First-principles data

Formula, Space group, Functional, Result
L10 VPt, -, DFT (r2SCAN), absorptive part ε2 of the interband dielectric function averaged from 800 to 2500 nm 31
In6Sn5, "C2/m, #12", DFT (r2SCAN), maximum ρλ over the transport axes 17.1 ×10⁻¹⁶ Ω m²
C3H2AgN3O3, P21/c, r2SCAN+rVV10, conduction-band effective mass along b 2.0 mₑ; electron effective mass along a direction 19° from [100] 2.9 mₑ; electron effective mass in a direction tilted 19 degrees from the perpendicular to the ab plane 5.5 mₑ
V6PtGa, Amm2, DFT (r2SCAN), number of 4p electrons per gallium atom in filled states 2.8; band center ε_4p − EF of occupied Ga states -3.02 eV
Ba2Sr2Ga3, C2/m, DFT (r2SCAN), barium electric field gradient (Vzz) -5.49 ×10²¹ V/m²; ηQ(Ba) 0.54; magnitude of the Ba quadrupole coupling constant 31.3 MHz; highest-frequency Ba NQR line 16.4 MHz; strontium electric field gradient (Vzz) 5.55 ×10²¹ V/m²; ηQ(Sr) 0.04
Ca2Sc3Bi4, "P21/c, #14", r2SCAN+rVV10, calcium electric field gradient (Vzz) -1.78 ×10²¹ V/m²; ηQ(Ca) 0.75; magnitude of the Ca quadrupole coupling constant 1.75 MHz; highest-frequency Ca NQR line 0.353 MHz
CoFeS2, "Aem2, #39", r2SCAN+rVV10, Bader volume averaged over Co sites 11.9 Å^3; Bader volume averaged over Fe sites 11.1 Å^3; Bader volume averaged over S sites 23.8 Å^3
Zr2Ir2Zn, "Immm, #71", DFT (r2SCAN), Bader volume averaged over Zr sites 13.9 Å^3; Bader volume averaged over Ir sites 23.9 Å^3; Bader volume averaged over Zn sites 13.8 Å^3